MACE-MPA-0+D3(BJ) (machine-learned potential) predicts that rhombohedral Al3In2P2As3 in R3m has a Voigt–Reuss–Hill shear modulus of 30.06 GPa, a Hill-averaged Young's modulus of 79.81 GPa, an elastic stiffness constant C11 of 130.9 GPa, an elastic stiffness constant C12 of 57.14 GPa, an elastic stiffness constant C13 of 45.33 GPa and an elastic stiffness constant C33 of 137.0 GPa.
PET-OMat-S (machine-learned potential) predicts that cubic AuCo3 in Pm-3m has a Voigt–Reuss–Hill shear modulus of 87.43 GPa, a Hill-averaged Young's modulus of 225.8 GPa, an elastic stiffness constant C11 of 257.0 GPa, an elastic stiffness constant C12 of 142.4 GPa, an elastic stiffness constant C44 of 116.1 GPa and a ν_VRH of 0.292.
PET-OMat-S (machine-learned potential) gives Mo a Voigt–Reuss–Hill shear modulus of 110.2 GPa, a Hill-averaged Young's modulus of 287.7 GPa, an elastic stiffness constant C11 of 434.9 GPa, an elastic stiffness constant C12 of 152.1 GPa and an elastic stiffness constant C44 of 93.22 GPa. Experimentally, Mo (Im-3m) has a shear modulus of 122 GPa (bcc), a Young's modulus of 320 GPa (bcc), a C11 of 464 GPa (bcc), a C12 of 173 GPa (bcc) and a C44 of 110 GPa (single crystal, 293 K, ultrasonic).
PBEsol+D3(BJ) gives 2H-SiC (starting prototype: wurtzite) a Voigt–Reuss–Hill shear modulus of 185.2 GPa, a Hill-averaged Young's modulus of 435.9 GPa, an elastic stiffness constant C11 of 506.2 GPa, an elastic stiffness constant C12 of 114.1 GPa and an elastic stiffness constant C13 of 55.94 GPa. Experiment gives SiC (6H, P63mc) a Young's modulus of 448 GPa. Experiment gives SiC (phase not stated) a shear modulus of 181 GPa (ceramic, 99.99% pure).